compound  system  functional  shortest bond from adsorbate Nb to surface Ru [Å]  shortest bond from adsorbate Cl to surface Ru [Å]  largest change in Nb-Cl bond length on adsorption [Å]
NbCl₅ on clean Ru(0001)  associative (non-dissociative) adsorption at 0.99 nm⁻²  r2SCAN+rVV10  2.47  2.42  0.370